DFT results

Crystal & Space group & System & Functional & Remark & Theoretical band gap [eV] & experiment \\
\hline
cubic SrNbO3 & - & uniaxial strain ∥ [110]: -1.5%, transverse dimensions constant & GGA-PBE & - & 0.00 & - \\
Sn3S2Te & P-3m1, No. 164 & - & HSE03 & doubtful: the step to a band edge, which was taken from another method's bands, may not hold here & 0.00 & - \\
MgCdSe2 & P3m1, No. 156 & - & PBEsol+D3 & - & 1.40 & - \\
Ta3W2Pt5 & P4/mmm, No. 123 & (001) biaxial strain, ε = -2.25% & GGA-PBE & - & 0.00 & - \\
gamma-Ca2SiO4 & Pnma & - & r²SCAN & - & 4.75 & - \\
Y6ScInN8 & C2/m, No. 12 & +4.5% [100] uniaxial strain & r²SCAN & - & 0.87 & - \\
α-tin & - & (111) biaxial strain, ε = +1% & LDA+SOC & - & 0.00 & unstrained Sn (α, Fd-3m): band gap = 0.0 eV (300 K) \\
W2SSe3 & - & ultrathin sheet & HSE & - & 2.04 & - \\
VTiSi2 & Cmmm, No. 65 & +1.5% [001] uniaxial strain & GGA-PBEsol & - & 0.00 & - \\
SrTiNi2Zn & Amm2, No. 38 & (001) biaxial strain, ε = +2% & rSCAN & - & 0.00 & - \\
InGaSb2 & P3m1, No. 156 & uniaxial strain ∥ [11-20]: -3.6%, transverse dimensions constant & DFT-LDA & - & 0.00 & unstrained Ga0.5In0.5Sb (alloy, F-43m): band gap = 0.43 eV \\
YGa2AlN4 & Pm & -0.8% biaxial strain in the (001) plane & HSE06@PBE & - & 2.99 & - \\
Sn2CSi5 & Cmm2, No. 35 & 1 GPa & PBE0 & doubtful: the k-points may have missed a band edge, or a crossing of bands & 0.42 & - \\
InGa2AlO6 & R3, No. 146 & +1% [0001] uniaxial strain & GGA-PBE & - & 2.42 & - \\
NbVS5 & Pmn21, No. 31 & - & PBE0 & - & 2.25 & - \\
lithium bismuthide & P63/mmc, No. 194 & +1.6% [11-20] uniaxial strain & GGA-PBEsol & - & 0.33 & unstrained Li3Bi (Fm-3m): band gap = 0.7 eV (thermal gap) \\
purple plague (Al2Au) & - & - & r2SCAN+SOC & - & 0.00 & band gap = 0 eV (a metal, no gap) \\
Zn2Cd4SeTe5 & Pmm2, No. 25 & - & revPBE+D3 & - & 0.77 & - \\
NbReS2Se2 & P-6m2, No. 187 & +2% [1-100] uniaxial strain & SCAN & - & 0.00 & - \\
In2SeS & P-6m2 & -1% biaxial strain in the (0001) plane & PBE0@PBE & - & 2.14 & - \\
MgS & F-43m & -0.75% uniaxial strain along [111] & GW (G0W0@LDA) & - & 5.03 & - \\
zinc-blende copper(I) chloride & F-43m, No. 216 & +4.5% [110] uniaxial strain & GGA-PBE & - & 0.48 & unstrained CuCl (F-43m): band gap = 3.4 eV (direct) \\
palladium & - & (001) biaxial strain, ε = -1% & LAK & - & 0.00 & unstrained Pd (Fm-3m): band gap = 0 eV (a metal, no gap) \\
ThIrIn & P-62m & - & DFT-LDA & - & 0.00 & - \\